DFT results

| Compound | Symmetry | Case | Functional | Remark | Result |
|---|---|---|---|---|---|
| Hf2ZrMoSe8 | C2/m | - | r²SCAN+rVV10 | not the ground state | spin polarization near EF 75.28 % |
| EuAg2Zn2 | No. 139 | in the unit cell of CaAg2Zn2 | PBEsol | - | spin polarization near EF 51.95 %; maximum local spin moment 6.797 μB |
| TiCr2CN2 | No. 156 | - | BEEF-vdW | - | spin polarization near EF -25.84 %; maximum local spin moment 0.298 μB |
| Au2CrO2 | No. 164 | biaxially strained by +1% in the (0001) plane, cell otherwise fixed | PBEsol | - | spin polarization near EF 86.15 %; maximum local spin moment 2.299 μB; elastic strain energy 2.933 meV atom⁻¹; ⟨σ∥⟩ (tension positive) 3.658 GPa |
| Sr2Mn2OSe2F2 | No. 139 | P = 12 GPa | PBEsol | - | spin polarization near EF -15.56 %; maximum local spin moment 2.353 μB |
| L12 Pt3Ni | No. 221 | - | optB88-vdW | doubtful | spin polarization near EF -43.02 % |
| VFeSb | P63/mmc | -1.5% uniaxial strain along [1-100] | HISS | doubtful | spin polarization near EF 14.18 %; maximum local spin moment 2.496 μB |
| WCu5 | No. 155 | - | TASK | - | spin polarization near EF 31.59 %; maximum local spin moment 1.052 μB |